Simulation summary

Calculations on CuAlGeSe4 in I-4, no. 82 with r2SCAN+rVV10 yield a calculated Kane parameter Ep for the transition across the lowest direct bandgap of 4.30 eV. With HSE06, on the structure from r2SCAN+U, of the electrons alone, at long wavelengths, we obtain for ZrWO4 in P2/c a real part of the refractive index of 2.346 and a birefringence of 0.138. Calculations on Ra4Zr3TiO12 in P4/mmm with G0W0 from r2SCAN, with spin-orbit coupling where it matters, at 300 K yield a DOS mass of holes mdh from G0W0 quasiparticle bands of 2.26 m₀. With r2SCAN, we obtain for Ho3GaS6 in Cmc21 a mass density of 5.59 g cm⁻³ and an E_compound − E_competing phases of -6 meV atom⁻¹. Calculations on Zn2VN3 in Cmc21, no. 36 with G0W0 with the Bethe-Salpeter equation (from r2SCAN) yield a lowest G₀W₀-BSE excitation energy at Q = 0 of 2.43 eV and a calculated exciton binding energy Eb accounted for in the optical band gap of 0.16 eV. Calculations on GeAs2O5 in Pnma, no. 62 with r2SCAN+rVV10 yield a formation energy per atom of -1.3 eV per atom. With Boltzmann equation in r2SCAN+rVV10, we obtain for andalusite (Al2SiO5) (temperature: 300, grain: 1) a mean κ_lat at T = 300 K obtained by solving the phonon Boltzmann equation with r2SCAN force constants of 13.22 W m⁻¹ K⁻¹, a lattice contribution to the thermal conductivity along the least conducting axis at 300 K, calculated by solving the BTE with the r²SCAN functional of 8.25 W m⁻¹ K⁻¹, a ratio of κL in the most conductive direction to that in the least conductive at 300 K (Boltzmann transport, r²SCAN) of 2.00, a r2SCAN BTE mode-averaged phonon linewidth normalized by frequency at 300 K of 1.45 %, a fractional contribution of intermode tunnelling to κph at T = 300 K from the phonon Boltzmann equation in r2SCAN of 5.83 % and a direction-averaged κL (r2SCAN, phonon BTE, 300 K, grain size 1 nm) of 1.77 W m⁻¹ K⁻¹. Experiment gives it a thermal conductivity of 7.58 W/(m K) (andalusite, 293 K). Calculations on Zn3MnS4 in P3m1, no. 156 with r2SCAN+rVV10 yield a mass density of 3.98 g cm⁻³, an E_compound − E_competing phases of 11 meV atom⁻¹ and a cohesive energy Ec of 3.60 eV per atom. With r2SCAN, we obtain for Ti6InBi in Amm2 a formation energy per atom of -0.2 eV per atom. With HSE06, we obtain for NdZnAsO in P4/nmm, no. 129 a lattice thermal conductivity along the most conductive direction at 300 K from the Boltzmann transport equation with HSE06 of 7.89 W m⁻¹ K⁻¹. Calculations on NbV3O8 in Amm2, no. 38 with r2SCAN+U yield a net magnetization of 0.3 μB per atom. Calculations on orthorhombic cadmium stannate with r2SCAN yield a net magnetization of 0.0 μB per atom. With the Boltzmann equation for a metal (r2SCAN, scaled by Ziman's formula, with PBEsol's spin-orbit correction), we obtain for AuGeTe in Pmn21 a phonon-limited resistivity at 77 K from the Ziman formula (r2SCAN, including any spin-orbit correction) of 8.78 μΩ cm. With Boltzmann equation in r2SCAN, we obtain for Ba3Hf2O7 in I4/mmm, no. 139 a fractional contribution of intermode tunnelling to κph at T = 300 K from the phonon Boltzmann equation in r2SCAN of 9.00 %, a ratio of κL in the most conductive direction to that in the least conductive at 300 K (Boltzmann transport, r²SCAN) of 1.90, a lattice contribution to the thermal conductivity along the least conducting axis at 300 K, calculated by solving the BTE with the r²SCAN functional of 2.70 W m⁻¹ K⁻¹, a r2SCAN BTE mode-averaged phonon linewidth normalized by frequency at 300 K of 2.79 % and a r²SCAN-calculated mean κph at 300 K of 4.3 W m⁻¹ K⁻¹. With HSE06, we obtain for ordered Sc0.125Al0.875N in Cm, no. 8 a formation energy per atom of -1.5 eV per atom. With r2SCAN, we obtain for ZrMoMn in Imma an Ep,mid/Ep,max of the three principal plasma energies of 0.92, a flat-surface absorptance averaged over the solar spectrum of 37 %, a light transmittance τv of a layer of thickness 200 nm under daylight illumination of 0.00 %, a plasmonic figure of merit −ε′/ε″ at 555 nm of 0.06, a R(555 nm) of 60 % and a reflectivity difference ΔR between polarisations at λ = 555 nm of 6 points.